First-principles data

compound  symmetry  theory  mean atoms-in-molecules (AIM) basin volume for Ti [Å³]  mean atoms-in-molecules (AIM) basin volume for Ta [Å³]  mean atoms-in-molecules (AIM) basin volume for S [Å³]
TiTaS4  C2/m  r2SCAN+rVV10  8.8  11.9  23.9